compound; symmetry; functional; result
C₁₀H₈N₂O₄S; P1̄; r²SCAN+rVV10; ΔHf -0.30 eV atom⁻¹
Ba₂CuF₇ (barium copper fluoride); C2/c; DFT (r2SCAN); r2SCAN gap without SOC 1.05 eV
GeSb₂Se₄; R3̄m; r²SCAN+rVV10; "stiffness coefficient c11 99.6 GPa; stiffness coefficient c12 25.9 GPa; stiffness coefficient c13 22.3 GPa; stiffness coefficient c33 46.2 GPa; stiffness coefficient c44 23.9 GPa; stiffness coefficient c14 10.7 GPa"
Ag₇FSe₃; Cm; DFT (r2SCAN); "Ag 4d PDOS at EF (states/eV/Ag atom) 0.047; Se 4p PDOS at EF (states/eV/Se atom) 0.29; F 2p PDOS at EF (states/eV/F atom) 0.017"